DFT results

C-type (bixbyite) In2O3(111) without adsorbates, surface In atom (bonded to 5 O, and to Cl of the adsorbate; 0.9 Å below the adsorbate-free surface's top heavy atom; one of 2 alike) beside reacted BCl3 (split into BCl2 (on O) and Cl (on In)), at a coverage of 0.56/nm² by HSE06 ΔSCF on r2SCAN+rVV10 geometries (remark: its lab check passed, but had no case like this; other products may be lower) => core-level In 3d5/2 binding-energy shift (relative to the substrate's own line) 0.29 eV